Simulation summary

- the reaction NH* + O* → OH* + N* on Ir(211): harmonic transition-state theory on rev-vdW-DF2 (remark: this method missed its lab check on barriers) log10 k_fwd (s⁻¹ per site, unit coverages) at 200 °C 1.7, log10 k_fwd (s⁻¹ per site, unit coverages) at 300 °C 3.5, log10 k_fwd (s⁻¹ per site, unit coverages) at 400 °C 4.8, log10 of the site-normalized backward rate constant in s⁻¹ at unit coverages, 300 °C 4.9
- bare α-Al2O3(0001), surface Al atom (bonded to 3 O, and to N of the adsorbate; 0.4 Å above the adsorbate-free surface's top heavy atom) beside intact adsorbed SiMe3(NMe2), coverage 0.73 per nm²: PBEsol ΔSCF on r²SCAN+rVV10 geometries (remark: its lab check passed, but had no case like this) Al 2p3/2 binding energy shift relative to the substrate peak -0.44 eV
- Ga-substituted wurtzite Al0.67Sc0.33N (8.33% cation-site substitution), (0001) film, +3% biaxial strain, one Al28Sc16Ga4N48 SQS, single-domain: LDA (remark: not checked against measurements) elastic modulus C11 289 GPa, elastic modulus C12 148 GPa, elastic modulus C13 138 GPa, elastic modulus C33 123 GPa, elastic modulus C44 123 GPa
- TaSi2 [P6222, hexagonal], randomly located silicon vacancy defects (V_Si), 12.2 defects per 100 lattice sites, i.e. 18% of the Si sublattice: GGA-PBEsol typical d_NN(Ta–Ta) 3.12 Å, typical distance d(Ta–Si) to the closest Si atom 2.56 Å, typical d_NN(Si–Si) 2.51 Å
- a-InGaZnO4 at a low density of 5.24 g/cm³, O atom (bonded to 2 In and 1 Ga at 1.85 to 2.06 Å), undefected host, quenched structure no. 2: HSE06 on r²SCAN geometries (remark: such values missed their lab check; a learned potential made the glass) ¹⁷O quadrupolar coupling constant C_Q 5.38 MHz
- bare TiN(100), tetrakis(dimethylamido)molybdenum adsorbed on a full inhibitor layer of acetic acid (bound by AcOH → C2H3O2* + ½ H2; 5.6 per nm²), less one molecule per cell,, 1.78 nm² cell: rev-vdW-DF2//r²SCAN+rVV10 (remark: not checked against measurements; its electronic state is in doubt) energy of molecular adsorption, with negative values meaning bound -0.91 eV
- otherwise clean Si(111)-2×2 with adatoms, reaction Cl* + H* → HCl(g) (recombinative desorption) at an adatom and the nearest rest atom (Si-Cl and Si-H), cell cross-section 1.54 nm² parallel to the surface: rev-vdW-DF2//r²SCAN+rVV10 (remark: not checked against measurements) net reaction energy to the desorbed, separated products 2.42 eV, energy of reaction to the adsorbed products (desorption not included) 2.04 eV, product desorption energy 0.38 eV
- Al(CH3CH(CH2)CH3)2F adsorbed on the Al/Ni-terminated NiAl(110) surface: RPBE//rev-vdW-DF2 (remark: the same calculation in rev-vdW-DF2 missed its lab check) chemisorption or physisorption energy (negative if bound) -0.17 eV, formation energy taking Al(s), CH4(g), HF(g) and H2(g) as the reference states 4.87 eV
- CCC(C)CCHC(C)O adsorbed on Ru(10-11): rev-vdW-DF2 shortest C–Ru bond length between adsorbate and surface 1.95 Å, maximum C-C bond length within the adsorbate 1.50 Å, d(C–O) in the adsorbate 1.22 Å
- a-SiO2 with an OH site density of 4.1 sites/nm², inhibitor layer of (diethylamino)trimethylsilane (bound by SiMe3(NEt2) + H* → SiC3H9* + C4H11N), cell footprint 1.45 nm²: r²SCAN+rVV10 (remark: this method missed its lab check on layers' densities and losses; one patch of a glass that a learned potential made; the slab has a lower form) saturated surface coverage, with filling stopped when sites run out or the energy gain per further molecule is more than 0.5 eV below that of the first 2.8 molecules per nm²
- amorphous In-Ga-Zn-O (In:Ga:Zn = 1:1:4), O atom (neighbours Zn at 1.96 Å (which has 4 O), Zn at 2.01 Å (4 O), In at 2.10 Å (5 O), In at 2.23 Å (5 O); 2.5 Å from the defect) at interstitial H (charge 0; as H on metal; nearest metals Zn at 1.8 Å, Zn at 2.0 Å, In at 2.4 Å, Zn at 2.6 Å and In at 3.0 Å): r²SCAN (remark: a learned potential made the glass; the structure isn't a minimum in HSE06; this form is never the stable one in HSE06) ¹⁷O isotropic hyperfine coupling constant -22.8 MHz, principal ¹⁷O hyperfine coupling constant of smallest magnitude -11.2 MHz, intermediate-magnitude principal value of the ¹⁷O hyperfine tensor -11.5 MHz, principal value of A(¹⁷O) with the largest magnitude -45.6 MHz
- porous carbon-doped oxide (SiCOH) with a methyl-to-silicon ratio of 2:3 (Si27C18O45H54 supercell), one Ne atom: transition-state theory on r²SCAN on r²SCAN+rVV10 geometries (remark: not checked against measurements; the glass is a bond-switching model; may be far too high, as there is hardly a barrier; uncertain by an order of magnitude or more; a real film may be far more permeable; in some cells what the saddle joins is unconfirmed, or a lower path may be missing, or the top is approximate, as no saddle converged) lg P at 25 °C (permeability P in mol/(m·s·Pa), dilute permeant, median over 5 cells) -12.0, lg P at 200 °C (permeability P in mol/(m·s·Pa), dilute permeant, median over 5 cells) -12.1, lg P at 400 °C (permeability P in mol/(m·s·Pa), dilute permeant, median over 5 cells) -12.1